r2SCAN run on Si vacancy near the interface of nitrided SiO2 on Si0.75Ge0.25(110) strained to Si, d_int = 2.7 Å in Si0.75Ge0.25 (interface #1), 1NN shell: 2 Ge, 2 Si (remark: one site in one model; one charge is only metastable; the same calculation in HSE06 missed its lab check) finished: trap energy ET − EV for the -1/-2 transition, with respect to the Si0.75Ge0.25 valence band = 0.66 eV